DFT results

When Li2NaAuO (P4/mmm, No. 123) is calculated with SevenNet-l3i5+D3(BJ) (machine-learned potential), the bulk modulus is 44 GPa.

When Y5ScSe3S3 (Cm, No. 8) is calculated with DFT (PBEsol), the bulk modulus is 93 GPa.